Calculated properties

Calculations on triclinic Li$_8$Be$_5$B$_6$O$_{18}$ (P$\bar{1}$) with r2SCAN shifted to the HSE06 gap yield a direct absorption edge (α = 1 μm⁻¹) of 8.36 eV, a calculated absorption onset relative to the band gap of 0.69 eV, a direct absorption edge (α = 10 μm⁻¹) of 8.99 eV, an optical absorption coefficient for vertical transitions at a wavelength of 589 nm of 0.00 per μm and an ideal solar cell efficiency for a 0.5 μm thick absorber with direct absorption only of 0.0 %.
With r²SCAN, we obtain for cubic Fe$_{21}$W$_2$P$_6$ (Fm$\bar{3}$m) a magnetization of 1.30 T and a Fermi-level spin polarization of -81 %.
With r²SCAN, we obtain for monoclinic Ir$_2$CoLa$_8$ (C2/m) a total magnetic moment per atom of 0.0 μB/atom.
Calculations on tetragonal GaAgCa$_4$ (P4/mmm) with r²SCAN yield an elastic tensor component C$_{11}$ of 57.3 GPa, an elastic tensor component C$_{12}$ of 11.4 GPa, an elastic tensor component C$_{13}$ of 18.4 GPa, an elastic tensor component C$_{33}$ of 41.3 GPa, an elastic tensor component C$_{44}$ of 18.4 GPa and an elastic tensor component C$_{66}$ of 15.4 GPa.
With r²SCAN, we obtain for cubic AlCo$_4$Sc (F$\bar{4}$3m) an atomic volume of 13 Å³/atom.
Calculations on BaYAgSe3 (Cmcm) with r2SCAN+rVV10 yield a hole effective mass along [100] of 0.38 m0, a hole effective mass along the c axis of 0.92 m0 and a m$_h$* (∥ b) of 1.1 m0.
With r²SCAN, we obtain for monoclinic TlLuC$_2$O$_6$ (C2/c) a bulk modulus (K) of 39.7 GPa.
With r²SCAN, we obtain for LiTmO2 (Pnma) a hole effective mass along [100] of 2.3 m0, a hole effective mass along the c axis of 2.9 m0 and a m$_h$* (∥ b) of 3.1 m0.